First-principles data

We ran r²SCAN on Ir on a SiGe(001) substrate and found that its γ_int is -0.890 J/m2.

When C49-TiSi2 on an InP(110) substrate is calculated with r²SCAN, the γ_int is 0.467 J/m2.

When MoSi2 on a BP(110) substrate is calculated with r²SCAN, the γ_int is 2.18 J/m2.

We ran r²SCAN on Rh2Si on InAs(001) and found that its γ_int is 1.11 J/m2.

We ran r²SCAN on ZrN on an InGaAs2(001) substrate and found that its γ_int is 1.40 J/m2.

We ran r²SCAN on Lu3Si5 on a Ga2AsP(001) substrate and found that its γ_int is -0.178 J/m2.

When Zr5Si3 on a GaAs(001) substrate is calculated with r²SCAN, the γ_int is 0.228 J/m2.

When AuGa2 on a ZnSe(110) substrate is calculated with r²SCAN, the γ_int is 1.21 J/m2.